Calculated properties

[r2SCAN+rVV10] bare Mo(110), reaction MeSO3H → O3SMe* + H* (by O-H scission; MeSO3H = methanesulfonic acid), 1.12 nm² cell (remark: not checked against measurements): reaction energy before product desorption, relative to the separated reactants, with the surface annealed = -3.54 eV
[optB88-vdW//r2SCAN+rVV10] clean (0001) facet of Ru, reaction Ru(tmm)(CO)3 → Ru(tmm)(CO)2* + CO* (Ru(tmm)(CO)3 = tricarbonyl(trimethylenemethane)ruthenium) at a full inhibitor layer of ethanol (bound by EtOH → C2H5O* + ½ H2; 5.7 per nm²), surface cell area 1.57 nm² (remark: not checked against measurements; the inhibitors move aside, over an unknown barrier): reaction energy from the separated reactants to the adsorbed products = -1.19 eV
[rev-vdW-DF2] bond scission of adsorbed SiCl2(CH3)2 that gives SiCl(CH3)2* and Cl* on iridium (111) (remark: not checked against measurements): reaction energy for separately adsorbed reactants and products = -1.21 eV
[PBE0-D3(BJ) on r2SCAN+rVV10 geometries] densified amorphous SiO2, reaction Si-O + HF → Si-F + H-O of one molecule with one Si-O bond, at one 1.64 Å bond picked for a low product, with the attacked Si bonded to 4 O, and the leaving O to 2 Si at an angle of 123° to the bond (remark: the same calculation in r2SCAN+rVV10 missed its lab check on reaction energies; the glass is a bond-switching model): reaction energy relative to the gas-phase molecule and the pristine glass (negative = exothermic) = -1.13 eV
[optB88-vdW//rev-vdW-DF2] reaction Rh(EtCp)(chd)* → Rh(cyclo[C(CHCH3)CHCHCHCH])(chd)* + H* on Rh(211), chd: 1,3-cyclohexadiene (remark: this method puts whole depositions too far uphill): reaction energy for separately adsorbed reactants and products = -1.35 eV